With DFT-r2SCAN, we obtain for the (010) surface of ordered Cd0.5Zn0.5S (Cm, no. 8) (3.9 Å thick layer) an electron affinity χ of 3.45 eV. With r2SCAN+rVV10, we obtain for the (100) surface of silver cadmium aluminum oxide AgCd2AlO4 (I-42m, no. 121) (12.6 Å thick layer) an electron affinity χ of 6.22 eV.